First-principles data

Task: estimate the PBEsol result for Si3GeC2 [Cmc2_1] (under uniaxial strain of +1% in the [100] direction).
Answer: electron effective mass m* 0.31 m0

Q: What does mBJ give for Li4Pb2S5O [Cm]?
A: The electron effective mass m* is 0.51 m0.

Task: estimate the rVV10 result for carbon diselenide (CSe2) [P4_2/mnm] (external pressure of 1.5 GPa).
Answer: electron effective mass m* 0.66 m0

Q: What does vdW-DF-cx give for BaGa2In2O7 [R32]?
A: The electron effective mass m* is 0.44 m0.

Task: estimate the r2SCAN result for LiTlO [Pmmn].
Answer: electron effective mass m* 0.44 m0

Task: estimate the LDA result for Cs2AlH5 [P4/mmm].
Answer: electron effective mass m* 0.51 m0

Task: estimate the r2SCAN+D3(BJ) result for CdHg2Zn2Se5 [R3m] (remark: doubtful: the gap is so narrow that the bands may be inverted).
Answer: electron effective mass m* 0.04 m0

Q: What does PBEsol give for Sr2SnZr3O9 [P4/mmm]?
A: The electron effective mass m* is 0.87 m0.

Task: estimate the rev-vdW-DF2 result for beryllium selenide (BeSe) [P-3m1] (with the lattice vectors of BeS).
Answer: electron effective mass m* 0.50 m0

Task: estimate the rev-vdW-DF2 result for PS3F [Pc] (+3.6% biaxial strain in the (100) plane, other dimensions held).
Answer: electron effective mass m* 1.39 m0

Task: estimate the HSE06 result for pyrite platinum dinitride.
Answer: electron effective mass m* 0.65 m0

Task: estimate the PBEsol result for W3CrO12 [Cm] (at 15 GPa) (remark: doubtful).
Answer: electron effective mass m* 0.94 m0

Task: estimate the mTASK result for PbZn7S7Se [P3m1].
Answer: electron effective mass m* 1.21 m0

Task: estimate the N12-SX result for C6H8B2O4 [P-1].
Answer: electron effective mass m* 1.75 m0

Task: estimate the r2SCAN result for FePSe [P2_1/c] (ε = +1.5% along [001], all other strain components zero) (remark: doubtful: the gap is so narrow that the bands may be inverted).
Answer: electron effective mass m* 1.78 m0

Task: estimate the TPSS result for In6WO12 [R-3] (+2.4% uniaxial strain along [0001]).
Answer: electron effective mass m* 0.23 m0

Task: estimate the rev-vdW-DF2 result for silicon(IV) selenide (SiSe2) [P-3m1].
Answer: electron effective mass m* 0.30 m0

Q: What does MS-B86bl give for Cs4Mg2Cd2Sb3As [Fmm2] (external pressure of 1.5 GPa)?
A: The electron effective mass m* is 0.20 m0.

Q: What does LAK give for Ba5SrTi4O14 [Amm2] (external pressure of 4.5 GPa)?
A: The electron effective mass m* is 0.70 m0.

Task: estimate the PBEsol result for CoIn2TiO6 [R3] (+0.75% biaxial strain in the (0001) plane) (remark: doubtful: the gap is so narrow that the bands may be inverted).
Answer: electron effective mass m* 2.03 m0

Q: What does PBEsol give for CsKPdSe2 [Imm2]?
A: The electron effective mass m* is 0.70 m0.

Task: estimate the PBEsol result for GdCuSTe [R-3m] (under uniaxial strain of +1% in the [0001] direction) (remark: doubtful).
Answer: electron effective mass m* 7.41 m0

Task: estimate the HSE06+D3 result for TiZr2S5Se [Cm] (remark: doubtful).
Answer: electron effective mass m* 0.65 m0

Q: What does mBJ give for Ba3HfSnO7 [I4mm]?
A: The electron effective mass m* is 0.62 m0.